{"compound": "Ti2GeO6", "space_group": "No. 72", "method": "r2SCAN meta-GGA", "enthalpy of formation [eV/atom]": -2.7}
{"compound": "Pd7ZnSb2Te2", "space_group": "I4/mmm", "method": "r2SCAN meta-GGA", "enthalpy of formation [eV/atom]": -0.4}
{"compound": "Pd14CuAg", "space_group": "No. 38", "method": "r2SCAN meta-GGA", "enthalpy of formation [eV/atom]": 0.0}
{"compound": "Rb2ScNp3O12", "space_group": "C2/m", "method": "r2SCAN+U", "enthalpy of formation [eV/atom]": -2.8}
{"compound": "LiScTeSe", "space_group": "No. 156", "method": "r2SCAN+rVV10", "enthalpy of formation [eV/atom]": -1.6}
{"compound": "Ba7Sr8", "space_group": "No. 136", "method": "r2SCAN meta-GGA", "enthalpy of formation [eV/atom]": 0.0}
{"compound": "CdTiO3", "space_group": "Pna21", "lab value": "CdTiO3 (hexagonal, R-3): formation enthalpy -1186.6 kJ/mol (298 K)", "method": "r2SCAN meta-GGA", "enthalpy of formation [eV/atom]": -2.5}
{"compound": "iron(II) aluminate (FeAl2O4)", "space_group": "No. 74", "lab value": "FeAl2O4 (Fd-3m): formation enthalpy -470 kcal/mol (298 K)", "method": "r2SCAN+U", "enthalpy of formation [eV/atom]": -2.8}